Simulation summary

Crystal, Space group, Case, Functional, Band gap with the 4f electrons by r2SCAN+U [eV]
Ca2DyTaO6, "Pc, #7", "U: 5, valence: 3", "r²SCAN+U, with Dy³⁺ and U = 5 eV", 4.79